DFT results

BuPO3H2 adsorbed on α-cristobalite SiO2(101) with 4.9 single silanols per nm², coverage 0.61 per nm², intact by r²SCAN+rVV10 => surface distortion energy 0.40 eV, adsorbate preparation energy 0.22 eV, interaction energy of the deformed adsorbate and surface -2.02 eV, non-local dispersion part of the adsorption energy -0.30 eV
SiH₃(NiPr₂) on the (001) face of fluorinated monoclinic HfO₂ with 7.6 bridging F/nm², coverage 0.95 per nm², intact by r²SCAN+rVV10 (remark: one of several forms of this termination; the surface is metastable, as it has a lower form) => surface distortion energy 0.09 eV, adsorbate preparation energy 0.08 eV, interaction energy of the deformed adsorbate and surface -1.13 eV, non-local dispersion part of the adsorption energy -0.47 eV